DFT results

At the PBEsol level, the band of the Hf-Si stretch of Si bonded to three Ge and Hf (mixed with the motion of the slab's own bonds; Hf-Cl stretch of Cl bonded to Hf; one mode per cell) at the reacting site after the step Si-H* + HfCl4 → Si-HfCl3* + HCl on H-passivated Si0.5Ge0.5(100)-2×1 surface with one H atom per dimer atom (simulation cell of 1.2 nm²) (remark: one random arrangement of the alloy; the product may have lower forms) shows a mean length of the bonds involved in the stretch of 2.637 angstrom.

At the ωB97M-V//ωB97X-D3(BJ) level, the gas-phase dissociative ionization e⁻ + c-C5F8 → C5F7 (SMILES F[C]1C(F)=C(F)C(F)(F)C1(F)F) + F⁺ + 2 e⁻ (parent molecule: octafluorocyclopentene) shows a thermochemical reaction threshold ΔE(0 K) of 21.98 eV.

According to transition-state theory on HSE06-D3(BJ)//r²SCAN+rVV10, butyltrihydroxysilane adsorbed on amorphous HfO2 with 6.7 OH per nm² (1.19 nm² cell, gas at 10 Pa) (remark: not checked against measurements; one patch of a glass that a learned potential made) has a log10 θ_eq of the intact molecule at 250 °C, neglecting reactions of 0.0.

At the ωB97X-D3(BJ) level, gaseous MoBr2(CO)4⁻ (doublet, anion of: dibromotetracarbonylmolybdenum) shows a zero-point energy E_ZP of 0.931 eV.

At the r²SCAN on r²SCAN+rVV10 geometries level, the reaction Si-O + H2 → Si-H + H-O of one molecule with one Si-O bond in glassy phosphosilicate network of composition Si32P4O74 with 0.125 P atoms per Si (3 typical bonds, averaged) (remark: barely checked against measurements; the glass is a bond-switching model; probably about 0.2 eV too low, to judge by coupled cluster on molecules) shows an E_TS (vs. free gas + empty glass) of 2.80 eV and an activation barrier ΔE‡ referenced to the molecule's most stable precursor state at the bond of 2.71 eV.

At the r²SCAN level, Si on Hf's site next to interstitial H in HfSiO4 (I41/amd) (charge -1, C1 symmetry, atom: the defect's H, with 1 Si as neighbours) shows a highest single-atom vibrational wavenumber with all other atoms frozen of 2682 1/cm, an Einstein wavenumber along the intermediate principal axis (all other atoms fixed) of 894 1/cm and a lowest principal Einstein frequency of the atom with the rest of the lattice held fixed of 854 1/cm.

According to LDA, a perovskite (SrTiO3)_8 cell with La occupying 1 and Na occupying 1 of the Sr positions (minimum-energy configuration among those sampled, fully optimized, P-4m2 symmetry, a ≤ b ≤ c in pseudocubic notation) (remark: the same calculation in r2SCAN+rVV10 missed its lab check; functionals disagree on whether it's polar; omits the quantum motion that keeps real SrTiO3 non-polar) has a frequency of the soft mode polarized along a of 50 1/cm, a polar soft-mode frequency ω_SM along b of 50 1/cm, a soft-mode frequency (E ∥ c) of 66 1/cm, a fraction of the a-axis ionic permittivity due to the soft mode of 0.47, a relative contribution of the soft mode to the lattice dielectric constant along b of 0.47 and a soft-mode fraction of the ionic dielectric constant along c of 0.13.

According to ωB97M-V//ωB97X-D3(BJ), the gas-phase dissociation CoMe(CO)⁻ → Co(CO) + CH3⁻ (remark: not checked against measurements; the double hybrid and the other functionals disagree; spin-contaminated) has a dissociation energy D_0 of 3.79 eV.

According to r²SCAN, aluminum-site nickel in monoclinic Cu-Al compound CuAl (C2/m) (Al(4i) site with d_NN = 2.50 Å (to Cu), cell angle β = 125°) (remark: not checked against measurements) has a relative formation energy of Ni (most stable site = 0) under extreme Cu-rich conditions, at which a native defect forms at no energy cost of 1.62 eV, a relative formation energy of Ni (most stable site = 0) under extreme Al-rich conditions, at which a native defect forms at no energy cost of 2.52 eV and a formation energy relative to the most stable Ni site, at the midpoint of the chemical potential range of 2.07 eV.

At the r²SCAN level, the vacancy–fluorine complex (Vac_{O}–F_{O}) in zinc oxide (ZnO) (defect charge +1, Cs point symmetry) shows an average F–Zn bond length over 3 bonds to the defect F of 2.142 angstrom and a net μ_spin of 0 μB.

At the r²SCAN level, V_O in an o-phase Hf0.5Zr0.5O2 MIM capacitor (TiN(111) electrodes, 5.6 added O per nm²) (site bound to 2 Hf and 2 Zr in the o-Hf0.5Zr0.5O2 layer, 4.0 Å away from the electrode's terminating plane at interface 2, defect density 6.3 × 10¹³ cm⁻²) (remark: one site in one model; not checked against measurements) shows a defect formation energy at the electrode Fermi level, referenced to O2 molecules of 6.44 eV, a ΔE(O at this site → O interstitial inside the metal electrode), negative if downhill of 7.57 eV, a ΔE_scav for O from this site into a N vacancy already present in the electrode (< 0 favourable) of 1.50 eV and an interface segregation energy of O from this site, nearer interface (negative if favourable) of 2.61 eV.

At the LAK + Boltzmann transport with a constant mean free path level, hexagonal nickel palladium silicide (NiPdSi) (P-62m) (crystal structure from r2SCAN) (remark: the same calculation in r2SCAN missed its lab check; the mean Hall coefficient's sign depends on the scattering that is assumed) shows an ordinary Hall effect (OHE) coefficient in a weak a-axis magnetic field at 295 K (negative for electrons) of 8.10 ×10⁻¹⁰ m³/C, a 295 K low-field ordinary Hall coefficient (B along c, electrons negative, holes positive) of -7.30 ×10⁻¹⁰ m³/C and an orientation-averaged normal Hall coefficient at 295 K (low field, negative for n-type conduction) of 2.97 ×10⁻¹⁰ m³/C.

At the r²SCAN ΔSCF on r²SCAN+rVV10 geometries level, an O atom (bonded to H and C; donating an H bond to O) of intact adsorbed acetic acid on bare non-crystalline InGaZnO4 (adsorbed at an areal density of 0.86/nm²) (remark: its lab check passed, but had no case like this; one small patch, and a learned potential made the glass; at best metastable, as a reacted form is lower) shows an O 1s BE (vs. E_vac of the adsorbate-free surface, one-point calibration to experiment) of 538.63 eV, an O 1s binding energy shift relative to the substrate peak of 2.60 eV, an initial-state component of the O 1s binding energy shift with respect to the substrate line of 1.09 eV and a final-state relaxation term in BE(O 1s) − BE(substrate O 1s) of 1.51 eV.

At the ωB97M(2) with measured sublimation enthalpies and rev-vdW-DF2's formation energy of the solid level, the gas-to-solid reaction forming one TiSi2(s) from TiCl4(g) and 4 SiH2I2(g), with 2 SiI2(g), 4 HCl(g) and 4 HI(g) as by-products (remark: the same calculation in ωB97M-V missed its lab check) shows a heat of reaction at 298 K (ΔH) of 7.56 eV.

At the r²SCAN + dilute-defect thermodynamics level, an aluminum vacancy defect in cubic Al-Lu compound Al3Lu (Pm-3m) (remark: not checked against measurements) shows a low-T effective defect formation energy, E_f^eff, for the on-stoichiometry crystal of 1.29 eV.

At the rev-vdW-DF2 level, the adsorbed CH3C(CH2)N species on the N-terminated (10-11) facet of ε-phase TaN shows a sum of net atomic Bader charges over the adsorbate of -1.51 e, a change in work function due to adsorption of one adsorbate per 1.12 nm² of -0.07 eV and a wavenumber of the stiffest harmonic adsorbate mode of 3057 1/cm.

At the LAK on r²SCAN geometries level, an O atom (bonded to 1 In and 2 Ga; 2.56 Å from the defect) at an O vacancy holding two H (charge 0; as two H on metals; the missing O was bonded to 1 In and 3 Ga; nearest metals Ga at 2.1 Å, Ga at 2.1 Å, In at 2.3 Å, Ga at 2.8 Å and In at 3.5 Å) in a-In-Ga-O (cation ratio In:Ga = 1:5) (remark: such values missed their lab check; a learned potential made the glass) shows a ¹⁷O QCC (C_Q) of 4.98 MHz.

At the r²SCAN ΔSCF on r²SCAN+rVV10 geometries level, a surface Ir atom (bonded to 9 Ir, and to C and Mg of the adsorbate; 0.1 Å above the adsorbate-free surface's top heavy atom) beside intact adsorbed MgCp2 on adsorbate-free Ir(111) (adsorbed at an areal density of 0.98/nm²) (remark: its lab check passed, but had no case like this; partly dissociated, with a bond stretched by over 18%) shows an E_B(Ir 4f7/2) (E_F = 0, calibrated to one experimental line) of 60.53 eV, an Ir 4f7/2 binding energy shift relative to the substrate peak of -0.28 eV, an initial-state component of the Ir 4f7/2 binding energy shift with respect to the substrate line of -0.38 eV and a final-state relaxation term in BE(Ir 4f7/2) − BE(substrate Ir 4f7/2) of 0.10 eV.

At the PBEsol level, wurtzite MgO with 5 Be for Mg in 16 formula units (disorder modeled by one quasirandom supercell at zero stress) (remark: not checked against measurements; the wurtzite cell's phonons weren't tested) shows an energy relative to the rock-salt phase of -0.7 meV per formula unit.

At the LDA level, wz-Al0.75Sc0.25N with a cation-site Y concentration of 12.5% (fully relaxed, one Al30Sc12Y6N48 SQS, uniform switching through the layered hexagonal (P6_3/mmc) structure) (remark: not checked against measurements) shows a ferroelectric switching barrier of 75.7 meV per formula unit and a relative energy of the reversed state (initial state = 0, dopants not redistributed) of 8.9 meV per formula unit.

According to scalar-relativistic r²SCAN, an isolated Ar⁰–Se⁰ atom pair (unrestricted formalism, lowest electronic state obtained) has a number of excess majority-spin electrons at a distance of 3 Å of 2 and a number of excess majority-spin electrons at a distance of 3.25 Å of 2.

According to transition-state theory on optB88-vdW//r²SCAN+rVV10, the reaction [C2H5O]* + Hf(NMe2)4 → NMe2* + [C2H5O]Hf(NMe2)3 (Hf(NMe2)4 = tetrakis(dimethylamido)hafnium) at a full inhibitor layer of ethanol (bound by EtOH → C2H5O* + ½ H2; 4.7 per nm²) on clean copper (111) surface (lateral cell area 1.48 nm², under 10 Pa of gas) (remark: not checked against measurements; from a constrained structure, not a true saddle; the separated products may be too high; with estimated vibrations) has a log10 of the net rate per site in s⁻¹ at 150 °C, ignoring competing reactions of -3.5, a log10 of the net rate per site in s⁻¹ at 250 °C, ignoring competing reactions of -3.8 and a log10 of the net rate per site in s⁻¹ at 350 °C, ignoring competing reactions of -4.1.

According to r²SCAN+rVV10, Hf0.5Zr0.5O2:Be (Pca2₁, 3.12% cation-site substitution, 1.56% of O sites vacant for charge balance) (film orientation (111), -2% biaxial strain, Zr16Hf15BeO63 simulation cell, one quasi-random structure) (remark: not checked against measurements) has a cell parameter a of 5.209 angstrom, a b-axis lattice constant of 5.002 angstrom and a lattice constant c of 5.040 angstrom.

At the r²SCAN level, cleavage along a (111) plane doped with As at Si sites in cubic Si (Fd-3m) (Γ_As = 1.95 nm⁻² (1 per 4 primitive 2D cells), cell charge q = 0, cleaved between atomic planes spaced by 2.36 Å) (remark: not checked against measurements; may depend on the slab's thickness; less certain, as the guest may lift the face's reconstruction) shows a relaxed ΔW_sep per As atom (bulk-to-surface E_seg, negative if embrittling) of -1.65 eV, a relative change in relaxed cleavage energy compared with the pristine crystal of -17.0 % and an ideal work of separation to form two relaxed surfaces of 2.51 J m-2.